Simulation summary

Al<sub>2</sub>O<sub>3</sub> on the As-terminated GaAs(001) surface, Al atom (bonded to 4 O at 1.73 to 1.85 Å; 1.9 Å into the amorphous Al2O3 from the interface) in a stack | HSE06 (remark: one small model of the interface) | IAO partial charge on Al in the ground state: 1.36 e